First-principles data

formula, symmetry, case, functional, E_onset (α = 10 μm⁻¹) [eV], reflectance (589 nm) [%], n(589 nm), extinction coefficient κ (λ = 589 nm), n(193 nm), extinction coefficient κ (λ = 193 nm), lab value
Ba2HfGeO6, P4/mmm, -, HSE06, 5.917, 11.26, 2.010, 0.000, 2.514, 0.308, -
CdAs2, I4_122, +1% biaxial strain in the (110) plane, PBEsol, 1.523, 50.91, 5.228, 1.954, 1.117, 2.241, -
Sb2S3, R-3c, at 1 GPa, TM, 1.855, 40.99, 4.404, 0.808, 1.512, 1.637, "Sb2S3 (amorphous) at ambient pressure: refractive index = 2.943 (at 800 nm, ellipsometry)"
KLa2NbO6, R3, -, HSE06, 5.556, 11.05, 1.996, 0.000, 2.654, 0.958, -
Bi2PbO5, Cmc21, -, r2SCAN, 2.306, 24.55, 2.936, 0.271, 2.336, 1.212, -
Ag2CaSiS4, Pmn21, +3% biaxial strain in the (001) plane, B3LYP, 4.334, 15.37, 2.290, 0.000, 2.322, 1.365, -
MgLi2SiS4, I-42m, on the lattice of MgLi2SiSe4, PBEsol, 3.682, 15.47, 2.296, 0.000, 2.645, 1.496, -
Cd2ZnS2Se, I4mm, -, r2SCAN, 2.636, 29.57, 3.381, 0.099, 1.544, 1.998, -
Al3GaO4, C2, -2% biaxial strain in the (001) plane, HSE06, 3.557, 11.23, 2.008, 0.000, 1.806, 0.706, -
Li3N, Cmcm, -, PBEsol, 2.593, 22.41, 2.797, 0.063, 1.440, 0.290, Li3N (P6/mmm): refractive index = 2.12 (at 589 nm)
CHN, I4mm, at 2 GPa, rev-vdW-DF2, 6.099, 7.590, 1.760, 0.000, 2.662, 0.369, -
CrBO4, I-4, -, r2SCAN-L, 2.251, 23.42, 2.850, 0.253, 1.223, 1.113, -
InGa6P4Sb3, Cm, +0.5% uniaxial strain along [010], HSE06, 2.290, 35.42, 3.912, 0.323, 1.365, 2.829, -
HfZrMo4O16, C2, +0.5% biaxial strain in the (001) plane, GW (G₀W₀@r2SCAN), 4.970, 14.13, 2.205, 0.000, 2.705, 1.476, -
NaCd2InS4, Amm2, -, HSE06, 3.323, 17.62, 2.435, 0.153, 2.354, 1.358, -
BiAlO3, R3m, -, PBEsol, 3.357, 21.07, 2.697, 0.000, 2.242, 1.984, -